Simulation summary

crystal  symmetry  system  theory  E_f [eV/atom]  measured
BaAcAl6H  Pm  -  r²SCAN  -0.35  -
Ti2Nb3Ge3  Cmcm  -  r²SCAN  -0.61  -
orthorhombic ZnCuMg  #74  -  r²SCAN  -0.21  -
monoclinic Ni8La6H  #5  treated as non-magnetic  r²SCAN  -0.28  -
orthorhombic HfBa3Li2Si3  #59  -  r2SCAN+rVV10  -0.46  -
rhombohedral K2ZnS2O6  #166  -  r²SCAN  -1.57  -
monoclinic CrLiGeO4  #10  -  r2SCAN+U  -2.09  -
orthorhombic Cu5KS3  #51  -  r²SCAN  -0.45  -
hexagonal Ta3ErS6  #182  -  r²SCAN  -1.58  -
Co5Ir3P4  P-42m  -  GGA-PBE  -0.47  -
monoclinic Pt2Ra2SiP  #4  -  r²SCAN  -1.04  -
tetragonal Rh2BaGe2  #139  -  r²SCAN  -0.82  -
tetragonal Cu4Np2As5  #139  -  r²SCAN  -0.57  -
La2C2Te  P21/c  -  r2SCAN+rVV10  -0.98  -
cubic PtRb2  #225  -  rev-vdW-DF2  0.01  -
tetragonal BiLa4  #87  -  r2SCAN+rVV10  -0.43  -
monoclinic Mo2SbSe2  #11  -  r²SCAN  -0.42  -
tetragonal IrDySi3  #107  -  r²SCAN  -0.83  -
TiAsTe  Immm  -  r2SCAN+rVV10  -0.79  -
tetragonal AuNa2  #140  -  GGA-PBE  -0.28  -
orthorhombic PdK2As2  #63  -  r2SCAN+rVV10  -0.61  -
ThAlCN  P4/nmm  -  r2SCAN+rVV10  -0.87  -
orthorhombic PtBa3O  #62  -  r2SCAN+rVV10  -1.50  -
orthorhombic LuSbO4  #65  -  r2SCAN+rVV10  -2.60  -
tetragonal Th2N2Te  #139  -  r²SCAN  -2.08  -
CsPb2Cl5  Cmmm  -  r2SCAN+rVV10  -1.64  -
rhombohedral ZrPrN2  #166  -  r²SCAN  -1.75  -
orthorhombic CdNa2Cl4  #55  -  r2SCAN+rVV10  -1.84  -
breithauptite (NiSb)  -  -  r²SCAN  -0.26  formation enthalpy -66.2 kJ/mol (γ)
monoclinic ScZn2Mg6LiO10  #12  -  r²SCAN  -2.73  -
VInO4-III  -  -  r²SCAN  -2.28  -
trigonal Zr4As3Te2  #164  -  GGA-PBEsol  -1.10  -